Simulation summary

When an O dangling bond (backed by one Si) with added H near the interface of SiO2 on Si(001) (model 4) (3.1 Å deep in a-SiO2, measured from interface 2) is calculated with r²SCAN (remark: one site in one model; shallow levels aren't counted; a lower structure may be missing), the stable charge state throughout the Si band gap is 0.00 e.